Relaxed structures from a DFT study of Al(N(CH3)2)Cp adsorbed on Al-terminated Ni2Al3(10-11)

They can include metastable forms and reference structures, such as a clean host or a free molecule. Learned potentials proposed many of the starting structures, and made any amorphous part.

A slab (Al61C7H11NNi30), relaxed in rev-vdW-DF2 with the first 50 atoms held:
110
Lattice="11.7163 0 0 -5.5533 10.3166 0 0 0 27.5" pbc="T T F"
Al 5.361 1.13 6
Al 1.908 3.193 6
Al -1.546 5.256 6
Al 6.716 7.32 6
Al 3.262 9.383 6
Al 2.685 0.572 6.108
Al 8.154 1.882 6.054
Al -0.769 2.635 6.108
Al 4.7 3.946 6.054
Al 7.493 4.698 6.108
Al 1.246 6.009 6.054
Al 4.039 6.762 6.108
Al -2.208 8.072 6.054
Al 0.585 8.825 6.108
Al 6.055 10.136 6.054
Ni 9.837 0.777 7.418
Ni 6.383 2.841 7.418
Ni 2.929 4.904 7.418
Ni -0.524 6.967 7.418
Ni -3.978 9.031 7.418
Ni 7.162 0.221 7.528
Ni 3.708 2.284 7.528
Ni 0.254 4.348 7.528
Ni -3.2 6.411 7.528
Ni 5.063 8.474 7.528
Al 2.598 0.427 8.839
Al -0.856 2.49 8.839
Al 7.407 4.553 8.839
Al 3.953 6.617 8.839
Al 0.499 8.68 8.839
Al 5.391 1.179 8.892
Al 8.184 1.932 8.946
Al 1.937 3.243 8.892
Al 4.73 3.995 8.946
Al -1.517 5.306 8.892
Al 1.276 6.059 8.946
Al 6.746 7.369 8.892
Al -2.178 8.122 8.946
Al 3.292 9.433 8.892
Al 6.085 10.185 8.946
Ni 7.074 0.074 10.257
Ni 3.62 2.138 10.257
Ni 0.166 4.201 10.257
Ni -3.287 6.264 10.257
Ni 4.975 8.328 10.257
Ni 0.945 1.582 10.366
Ni 9.207 3.645 10.366
Ni 5.753 5.708 10.366
Ni 2.299 7.771 10.366
Ni -1.155 9.835 10.366
Al 4.666 3.861 11.642
Al 1.212 5.935 11.628
Al -2.256 7.983 11.625
Al 5.988 10.066 11.634
Al 2.608 0.437 11.691
Al 5.402 1.235 11.743
Al 8.09 1.774 11.699
Al -0.851 2.498 11.695
Al -1.477 5.34 11.734
Al 3.965 6.633 11.722
Al 1.963 3.281 11.779
Al 7.429 4.607 11.753
Al 6.758 7.424 11.754
Al 0.535 8.735 11.753
Al 3.317 9.461 11.825
Ni 9.104 3.495 13.149
Ni 0.856 1.393 13.185
Ni 6.462 2.91 13.192
Ni 5.637 5.515 13.226
Ni -0.486 7.019 13.209
Ni 2.157 7.599 13.247
Ni -3.948 9.132 13.238
Ni -1.265 9.608 13.186
Ni 9.868 0.888 13.272
Ni 3.011 4.964 13.288
Al 1.046 5.646 14.35
Al 2.795 0.65 14.417
Al 5.514 1.032 14.39
Al -0.697 2.738 14.414
Al 4.599 3.596 14.442
Al -1.612 5.253 14.407
Al 6.703 7.301 14.436
Al -2.415 7.77 14.372
Al 5.858 9.863 14.396
Al 1.95 3.14 14.49
Al 4.072 6.862 14.459
Al 0.447 8.65 14.643
Al 3.185 9.444 14.589
Al 8.166 1.906 14.707
Al 7.44 4.658 14.66
Al 7.054 0.022 16.426
C 7.403 3.934 16.598
C 8.04 2.514 16.686
N 0.434 8.68 16.656
H -1.396 9.745 16.839
H 2.106 7.391 16.872
H 9.07 2.531 17.079
C 6.013 3.709 17.089
H 5.254 4.499 17.128
H 7.925 4.694 17.214
H 0.517 6.612 17.188
H -1.521 7.988 17.19
C 1.108 7.541 17.309
C -0.88 8.886 17.295
C 7.085 1.653 17.581
C 5.834 2.468 17.609
H 4.897 2.119 18.051
H 1.228 7.726 18.392
H -0.76 9.088 18.375
H 7.459 1.469 18.608

A slab (Al61C7H11NNi30), relaxed in rev-vdW-DF2 with the first 50 atoms held:
110
Lattice="11.7163 0 0 -5.5533 10.3166 0 0 0 27.5" pbc="T T F"
Al 5.361 1.13 6
Al 1.908 3.193 6
Al -1.546 5.256 6
Al 6.716 7.32 6
Al 3.262 9.383 6
Al 2.685 0.572 6.108
Al 8.154 1.882 6.054
Al -0.769 2.635 6.108
Al 4.7 3.946 6.054
Al 7.493 4.698 6.108
Al 1.246 6.009 6.054
Al 4.039 6.762 6.108
Al -2.208 8.072 6.054
Al 0.585 8.825 6.108
Al 6.055 10.136 6.054
Ni 9.837 0.777 7.418
Ni 6.383 2.841 7.418
Ni 2.929 4.904 7.418
Ni -0.524 6.967 7.418
Ni -3.978 9.031 7.418
Ni 7.162 0.221 7.528
Ni 3.708 2.284 7.528
Ni 0.254 4.348 7.528
Ni -3.2 6.411 7.528
Ni 5.063 8.474 7.528
Al 2.598 0.427 8.839
Al -0.856 2.49 8.839
Al 7.407 4.553 8.839
Al 3.953 6.617 8.839
Al 0.499 8.68 8.839
Al 5.391 1.179 8.892
Al 8.184 1.932 8.946
Al 1.937 3.243 8.892
Al 4.73 3.995 8.946
Al -1.517 5.306 8.892
Al 1.276 6.059 8.946
Al 6.746 7.369 8.892
Al -2.178 8.122 8.946
Al 3.292 9.433 8.892
Al 6.085 10.185 8.946
Ni 7.074 0.074 10.257
Ni 3.62 2.138 10.257
Ni 0.166 4.201 10.257
Ni -3.287 6.264 10.257
Ni 4.975 8.328 10.257
Ni 0.945 1.582 10.366
Ni 9.207 3.645 10.366
Ni 5.753 5.708 10.366
Ni 2.299 7.771 10.366
Ni -1.155 9.835 10.366
Al 8.089 1.807 11.633
Al 1.21 5.914 11.642
Al -2.265 7.988 11.637
Al 6.005 10.043 11.624
Al 2.62 0.465 11.726
Al -0.847 2.506 11.694
Al 4.642 3.839 11.691
Al 7.413 4.559 11.695
Al 3.952 6.622 11.7
Al 0.505 8.697 11.706
Al 5.415 1.21 11.814
Al 1.958 3.277 11.8
Al -1.489 5.348 11.766
Al 6.765 7.4 11.769
Al 3.312 9.475 11.766
Ni 9.87 0.869 13.248
Ni 0.829 1.38 13.16
Ni 9.128 3.462 13.17
Ni 5.66 5.554 13.172
Ni 2.172 7.609 13.189
Ni -3.946 9.086 13.237
Ni -1.286 9.655 13.19
Ni 6.412 2.954 13.278
Ni 3.021 4.96 13.297
Ni -0.459 7.04 13.265
Al 7.973 1.637 14.393
Al -0.706 2.68 14.449
Al 7.578 4.781 14.424
Al 1.117 5.72 14.405
Al 4.078 6.877 14.428
Al -2.37 7.776 14.402
Al 5.862 9.852 14.384
Al 2.613 0.498 14.528
Al 1.937 3.118 14.529
Al -1.517 5.217 14.468
Al 6.706 7.301 14.487
Al 0.593 8.914 14.466
Al 3.211 9.397 14.469
Al 5.301 1.14 14.555
Al 4.714 3.939 14.68
Al 3.622 2.108 16.395
N 4.596 3.81 16.69
H 6.473 2.838 16.919
H 2.85 5.002 16.904
H -4.855 9.506 17.082
H 4.38 5.838 17.326
C 5.886 3.637 17.394
H 6.472 4.574 17.372
C 3.836 4.876 17.374
C 1.312 0.002 17.476
H -2.201 9.423 17.453
C -2.856 10.271 17.647
C 0.834 1.261 17.931
H -0.2 1.599 17.889
C 3.126 1.224 18.209
C 1.914 2.005 18.394
H 3.688 4.623 18.439
H 5.716 3.365 18.453
H 4.021 1.33 18.83
H 1.867 2.999 18.835

A slab (Al61C7H11NNi30), relaxed in rev-vdW-DF2 with the first 50 atoms held:
110
Lattice="11.7163 0 0 -5.5533 10.3166 0 0 0 27.5" pbc="T T F"
Al 5.361 1.13 6
Al 1.908 3.193 6
Al -1.546 5.256 6
Al 6.716 7.32 6
Al 3.262 9.383 6
Al 2.685 0.572 6.108
Al 8.154 1.882 6.054
Al -0.769 2.635 6.108
Al 4.7 3.946 6.054
Al 7.493 4.698 6.108
Al 1.246 6.009 6.054
Al 4.039 6.762 6.108
Al -2.208 8.072 6.054
Al 0.585 8.825 6.108
Al 6.055 10.136 6.054
Ni 9.837 0.777 7.418
Ni 6.383 2.841 7.418
Ni 2.929 4.904 7.418
Ni -0.524 6.967 7.418
Ni -3.978 9.031 7.418
Ni 7.162 0.221 7.528
Ni 3.708 2.284 7.528
Ni 0.254 4.348 7.528
Ni -3.2 6.411 7.528
Ni 5.063 8.474 7.528
Al 2.598 0.427 8.839
Al -0.856 2.49 8.839
Al 7.407 4.553 8.839
Al 3.953 6.617 8.839
Al 0.499 8.68 8.839
Al 5.391 1.179 8.892
Al 8.184 1.932 8.946
Al 1.937 3.243 8.892
Al 4.73 3.995 8.946
Al -1.517 5.306 8.892
Al 1.276 6.059 8.946
Al 6.746 7.369 8.892
Al -2.178 8.122 8.946
Al 3.292 9.433 8.892
Al 6.085 10.185 8.946
Ni 7.074 0.074 10.257
Ni 3.62 2.138 10.257
Ni 0.166 4.201 10.257
Ni -3.287 6.264 10.257
Ni 4.975 8.328 10.257
Ni 0.945 1.582 10.366
Ni 9.207 3.645 10.366
Ni 5.753 5.708 10.366
Ni 2.299 7.771 10.366
Ni -1.155 9.835 10.366
Al 8.09 1.807 11.633
Al 1.21 5.913 11.642
Al -2.265 7.988 11.636
Al 6.005 10.044 11.624
Al 2.62 0.465 11.726
Al -0.846 2.507 11.695
Al 4.642 3.839 11.691
Al 7.413 4.56 11.695
Al 3.952 6.621 11.701
Al 0.505 8.697 11.706
Al 5.416 1.21 11.812
Al 1.959 3.277 11.802
Al -1.489 5.348 11.766
Al 6.765 7.4 11.769
Al 3.312 9.474 11.766
Ni 9.869 0.869 13.248
Ni 0.829 1.38 13.16
Ni 9.128 3.462 13.17
Ni 5.66 5.554 13.173
Ni 2.172 7.609 13.188
Ni -3.947 9.086 13.237
Ni -1.287 9.655 13.19
Ni 6.414 2.955 13.277
Ni 3.022 4.958 13.299
Ni -0.458 7.04 13.265
Al 7.972 1.636 14.392
Al 7.579 4.782 14.423
Al 1.119 5.723 14.407
Al 4.077 6.877 14.428
Al -2.372 7.772 14.399
Al 5.862 9.852 14.383
Al 2.612 0.498 14.527
Al 5.299 1.143 14.55
Al -0.709 2.676 14.451
Al 1.932 3.119 14.534
Al -1.514 5.215 14.468
Al 6.704 7.302 14.488
Al 0.593 8.916 14.465
Al 3.212 9.396 14.469
Al 4.717 3.937 14.68
Al 3.62 2.11 16.393
N 4.598 3.807 16.691
H 6.471 2.827 16.916
H 2.856 5.004 16.908
H -4.908 9.563 17.081
H 4.391 5.84 17.314
C 5.888 3.629 17.394
H 6.478 4.563 17.37
C 3.845 4.88 17.373
H -2.248 9.379 17.373
C 1.298 0.026 17.479
C -2.867 10.245 17.604
C 0.876 1.286 17.978
H -0.146 1.662 17.972
C 3.173 1.165 18.191
C 1.995 1.981 18.431
H 3.703 4.635 18.441
H 5.72 3.358 18.452
H 4.092 1.227 18.781
H 1.995 2.962 18.902

A slab (Al61C7H11NNi30), relaxed in rev-vdW-DF2 with the first 50 atoms held:
110
Lattice="11.7163 0 0 -5.5533 10.3166 0 0 0 27.5" pbc="T T F"
Al 5.361 1.13 6
Al 1.908 3.193 6
Al -1.546 5.256 6
Al 6.716 7.32 6
Al 3.262 9.383 6
Al 2.685 0.572 6.108
Al 8.154 1.882 6.054
Al -0.769 2.635 6.108
Al 4.7 3.946 6.054
Al 7.493 4.698 6.108
Al 1.246 6.009 6.054
Al 4.039 6.762 6.108
Al -2.208 8.072 6.054
Al 0.585 8.825 6.108
Al 6.055 10.136 6.054
Ni 9.837 0.777 7.418
Ni 6.383 2.841 7.418
Ni 2.929 4.904 7.418
Ni -0.524 6.967 7.418
Ni -3.978 9.031 7.418
Ni 7.162 0.221 7.528
Ni 3.708 2.284 7.528
Ni 0.254 4.348 7.528
Ni -3.2 6.411 7.528
Ni 5.063 8.474 7.528
Al 2.598 0.427 8.839
Al -0.856 2.49 8.839
Al 7.407 4.553 8.839
Al 3.953 6.617 8.839
Al 0.499 8.68 8.839
Al 5.391 1.179 8.892
Al 8.184 1.932 8.946
Al 1.937 3.243 8.892
Al 4.73 3.995 8.946
Al -1.517 5.306 8.892
Al 1.276 6.059 8.946
Al 6.746 7.369 8.892
Al -2.178 8.122 8.946
Al 3.292 9.433 8.892
Al 6.085 10.185 8.946
Ni 7.074 0.074 10.257
Ni 3.62 2.138 10.257
Ni 0.166 4.201 10.257
Ni -3.287 6.264 10.257
Ni 4.975 8.328 10.257
Ni 0.945 1.582 10.366
Ni 9.207 3.645 10.366
Ni 5.753 5.708 10.366
Ni 2.299 7.771 10.366
Ni -1.155 9.835 10.366
Al 8.088 1.805 11.642
Al 1.211 5.916 11.633
Al -2.265 7.985 11.624
Al 6.008 10.046 11.636
Al 2.621 0.464 11.725
Al -0.844 2.504 11.706
Al 4.634 3.844 11.691
Al 7.411 4.555 11.7
Al 3.955 6.626 11.695
Al 0.509 8.696 11.694
Al 5.411 1.215 11.802
Al 1.953 3.279 11.812
Al -1.49 5.344 11.766
Al 6.763 7.401 11.77
Al 3.315 9.477 11.766
Ni 0.849 1.38 13.19
Ni 9.125 3.456 13.189
Ni 5.662 5.553 13.174
Ni -0.458 7.039 13.248
Ni 2.176 7.615 13.171
Ni -3.944 9.085 13.238
Ni -1.276 9.638 13.159
Ni 9.87 0.87 13.265
Ni 6.388 2.949 13.299
Ni 3.015 4.984 13.277
Al 7.963 1.635 14.407
Al 7.577 4.786 14.428
Al 1.115 5.731 14.392
Al 4.072 6.877 14.424
Al -2.365 7.768 14.383
Al 5.868 9.849 14.399
Al 2.657 0.475 14.524
Al 5.286 1.118 14.533
Al -0.693 2.685 14.465
Al -1.511 5.219 14.469
Al 6.706 7.301 14.49
Al 0.594 8.899 14.45
Al 3.211 9.391 14.468
Al 1.947 3.144 14.551
Al 4.684 3.957 14.68
Al 3.599 2.122 16.392
N 4.622 3.793 16.691
H 6.507 2.838 16.908
H 2.864 4.968 16.916
H -2.963 8.426 17.1
H 6.507 4.587 17.308
H 1.101 0.322 17.369
C 5.926 3.648 17.372
C 3.848 4.841 17.392
H 4.384 5.807 17.368
C -2.614 9.385 17.49
C 2.16 0.223 17.602
H -0.476 8.959 17.994
C -1.313 9.655 17.991
C 2.985 1.268 18.184
C 4.279 0.658 18.435
H 5.782 3.411 18.44
H 3.691 4.564 18.45
H 2.575 2.096 18.77
H 5.126 1.151 18.908

A slab (Al61C7H11NNi30), relaxed in rev-vdW-DF2 with the first 50 atoms held:
110
Lattice="11.7163 0 0 -5.5533 10.3166 0 0 0 27.5" pbc="T T F"
Al 5.361 1.13 6
Al 1.908 3.193 6
Al -1.546 5.256 6
Al 6.716 7.32 6
Al 3.262 9.383 6
Al 2.685 0.572 6.108
Al 8.154 1.882 6.054
Al -0.769 2.635 6.108
Al 4.7 3.946 6.054
Al 7.493 4.698 6.108
Al 1.246 6.009 6.054
Al 4.039 6.762 6.108
Al -2.208 8.072 6.054
Al 0.585 8.825 6.108
Al 6.055 10.136 6.054
Ni 9.837 0.777 7.418
Ni 6.383 2.841 7.418
Ni 2.929 4.904 7.418
Ni -0.524 6.967 7.418
Ni -3.978 9.031 7.418
Ni 7.162 0.221 7.528
Ni 3.708 2.284 7.528
Ni 0.254 4.348 7.528
Ni -3.2 6.411 7.528
Ni 5.063 8.474 7.528
Al 2.598 0.427 8.839
Al -0.856 2.49 8.839
Al 7.407 4.553 8.839
Al 3.953 6.617 8.839
Al 0.499 8.68 8.839
Al 5.391 1.179 8.892
Al 8.184 1.932 8.946
Al 1.937 3.243 8.892
Al 4.73 3.995 8.946
Al -1.517 5.306 8.892
Al 1.276 6.059 8.946
Al 6.746 7.369 8.892
Al -2.178 8.122 8.946
Al 3.292 9.433 8.892
Al 6.085 10.185 8.946
Ni 7.074 0.074 10.257
Ni 3.62 2.138 10.257
Ni 0.166 4.201 10.257
Ni -3.287 6.264 10.257
Ni 4.975 8.328 10.257
Ni 0.945 1.582 10.366
Ni 9.207 3.645 10.366
Ni 5.753 5.708 10.366
Ni 2.299 7.771 10.366
Ni -1.155 9.835 10.366
Al 8.088 1.805 11.642
Al 1.211 5.916 11.633
Al -2.265 7.985 11.624
Al 6.008 10.046 11.637
Al 2.621 0.464 11.726
Al -0.844 2.504 11.706
Al 4.634 3.844 11.691
Al 7.411 4.555 11.7
Al 3.955 6.625 11.695
Al 0.509 8.695 11.694
Al 5.411 1.214 11.8
Al 1.953 3.278 11.814
Al -1.49 5.344 11.766
Al 6.763 7.401 11.769
Al 3.315 9.477 11.766
Ni 0.849 1.381 13.19
Ni 9.124 3.456 13.189
Ni 5.662 5.553 13.172
Ni -0.459 7.039 13.248
Ni 2.176 7.615 13.17
Ni -3.944 9.085 13.237
Ni -1.277 9.638 13.159
Ni 9.87 0.87 13.266
Ni 6.389 2.948 13.298
Ni 3.016 4.983 13.278
Al 7.961 1.632 14.406
Al 7.576 4.787 14.428
Al 1.116 5.733 14.393
Al 4.072 6.876 14.424
Al -2.366 7.768 14.383
Al 0.595 8.902 14.449
Al 5.871 9.851 14.401
Al 2.655 0.474 14.527
Al 5.282 1.12 14.53
Al -0.694 2.684 14.466
Al -1.51 5.218 14.469
Al 6.705 7.301 14.488
Al 3.213 9.39 14.468
Al 1.946 3.145 14.555
Al 4.687 3.956 14.68
Al 3.595 2.125 16.394
N 4.628 3.791 16.69
H 6.51 2.825 16.903
H 2.88 4.979 16.918
H -3.092 8.463 17.08
H 6.514 4.569 17.324
H 1.087 0.421 17.427
C 5.929 3.632 17.374
C 3.862 4.843 17.394
H 4.407 5.804 17.372
C -2.687 9.397 17.473
C 2.146 0.267 17.631
H -0.558 8.861 17.909
C -1.36 9.598 17.941
C 3.037 1.263 18.201
C 4.309 0.589 18.402
H 5.778 3.382 18.439
H 3.703 4.565 18.452
H 2.685 2.097 18.816
H 5.194 1.035 18.852
